gold chloride (AuCl₃) (space group #14), +4.5% shear deformation between [001] and [010]; r2SCAN+D3(BJ); nearest-neighbor distance averaged over all atoms 2.283 Å; shortest bond length from Au to its first coordination sphere 2.255 Å; longest Au bond length in the first coordination shell 2.358 Å
lead manganese fluoride (PbMn₂F₆) (space group #162); PET-OMat-S (machine-learned potential); mean atomic volume 16.2 Å³/atom
Nb₄Fe₄Ru₄Al₃Ga (space group #215); PBEsol+DMFT; maximum dynamically screened moment of a d shell in the paramagnetic state 0.054 μB; highest instantaneous on-site magnetic moment of the d electrons 1.698 μB
Na₂MgGeS₄ (space group #121); PBEsol+D3; computed band gap 2.37 eV
Pd2Ni3GeSi3 (space group Amm2), +2.4% shear strain between [010] and [100]; PET-OMat-S (machine-learned potential); elastic strain energy 1.188 meV per atom; tangential stress 1.182 GPa
intermetallic CuNiPt₂ (space group #2); PBEsol; heat of formation -0.07 eV per atom
CoTeCl (space group #11); r2SCAN+rVV10; heat of formation -0.51 eV per atom
Zr₂Pt₂Se₅Te₃ (space group #6), -0.8% [100] uniaxial strain; r2SCAN+rVV10; mean atomic volume 25.1 Å³/atom
intermetallic Cu₂Au₆In (space group #71); BLYP; density of states within about 0.2 eV of the Fermi energy 0.288 states/eV per atom
Lu2SSe2 (space group Immm); LDA; computed band gap 0.77 eV
CsSrCO₃F (space group #187), ε_biax = -2% in the (112̄0) plane; GLLB-SC (remark: doubtful); hole effective mass (harmonic mean over directions) 2.991 m_0
Hf₆CN₂ (space group #162), ε_biax = -0.5% in the (101̄0) plane; r2SCAN-L; computed band gap 0.00 eV
lithium chromium sulfide (LiCrS₂) (space group #12); optB88-vdW (remark: doubtful); electron effective mass 0.71 m_0
HfNbCoSi2 (space group C2/m), -3% biaxial strain in the (010) plane; r2SCAN; mean atomic volume 14.2 Å³/atom
intermetallic ZnPtAg₃ (space group #8); PET-MAD-S 1.6 (machine-learned potential); G_VRH 32.15 GPa; E_Hill 87.88 GPa; νH 0.367; longitudinal acoustic velocity (polycrystalline average) 3.573 km s⁻¹; shear sound speed (polycrystalline) 1.639 km s⁻¹; Debye temperature from elastic constants 217.3 K
zirconium chromium antimonide (ZrCrSb) (space group #62), -0.8% [010] uniaxial strain; r2SCAN+rVV10; mean atomic volume 19.7 Å³/atom